{"formula": "Ni2Ge3O6(CO3)2", "sg": "C2/m", "xc": "r2SCAN+U", "ΔEf [eV per atom]": -1.52}
{"formula": "TiNi", "sg": "Pnma", "xc": "DFT-r2SCAN", "ΔEf [eV per atom]": -0.40, "expt.": "TiNi (CsCl type, Pm-3m): formation enthalpy = -15.9 kcal/mol (298 K)"}
{"formula": "Ta3Ni4", "sg": "I4/mmm", "xc": "DFT-r2SCAN", "ΔEf [eV per atom]": -0.27}
{"formula": "VCo3P3", "sg": "Pbam", "case": "no spin", "xc": "r2SCAN+rVV10", "ΔEf [eV per atom]": -0.54}
{"formula": "NbCuAu3As3", "sg": "Cm", "xc": "r2SCAN+rVV10", "ΔEf [eV per atom]": -0.21}
{"formula": "BiAlTe2", "sg": "P2_1/m", "case": "nonmagnetic calculation", "xc": "r2SCAN+rVV10", "ΔEf [eV per atom]": -0.28}
{"formula": "FePt2", "sg": "I4/mmm", "xc": "DFT-r2SCAN", "ΔEf [eV per atom]": -0.31}
{"formula": "RuCu", "sg": "P-3m1", "xc": "DFT-r2SCAN", "ΔEf [eV per atom]": 0.04}
{"formula": "Zn2PdBr6", "sg": "C2/m", "xc": "optB86b-vdW", "ΔEf [eV per atom]": -0.64}
{"formula": "Y2Cr2S5", "sg": "P21/c", "xc": "r2SCAN+rVV10", "ΔEf [eV per atom]": -1.72}
{"formula": "TlCuFe2Se4", "sg": "P3_1", "xc": "HSEsol", "ΔEf [eV per atom]": -0.40}
{"formula": "ScCr2N2", "sg": "R-3m", "xc": "DFT-r2SCAN", "ΔEf [eV per atom]": -1.12}
{"formula": "Mn3RuGaSb5", "sg": "P3m1", "xc": "r2SCAN+rVV10", "ΔEf [eV per atom]": -0.21}
{"formula": "Cu2In2O5", "sg": "Pna2_1", "xc": "DFT-r2SCAN", "ΔEf [eV per atom]": -1.35}
{"formula": "Bi2SnO6", "sg": "P-1", "xc": "DFT-r2SCAN", "ΔEf [eV per atom]": -1.33}
{"formula": "Ca3Co5Al2Si5", "sg": "I4mm", "xc": "DFT-r2SCAN", "ΔEf [eV per atom]": -0.46}
{"formula": "ZnZrTe3", "sg": "C2/m", "xc": "r2SCAN+rVV10", "ΔEf [eV per atom]": -0.72}
{"formula": "CaCuZnMnSe4", "sg": "Pm", "xc": "DFT-r2SCAN", "ΔEf [eV per atom]": -1.00}
{"formula": "Zr3TaRe4", "sg": "Im-3m", "xc": "DFT-r2SCAN", "ΔEf [eV per atom]": -0.29}
{"formula": "Y2PtGeRu2O12", "sg": "P312", "xc": "r2SCAN+rVV10", "ΔEf [eV per atom]": -1.98}
{"formula": "Sc2InN2", "sg": "R3m", "case": "nonmagnetic calculation", "xc": "DFT-r2SCAN", "ΔEf [eV per atom]": -1.56}
{"formula": "CaCuN", "sg": "P4_2/mmc", "xc": "DFT-r2SCAN", "ΔEf [eV per atom]": -0.66}
{"formula": "Mg3ScN3", "sg": "P6_3/mcm", "xc": "DFT-r2SCAN", "ΔEf [eV per atom]": -0.98}
{"formula": "ScNbGa", "sg": "P4/nmm", "xc": "DFT-r2SCAN", "ΔEf [eV per atom]": -0.49}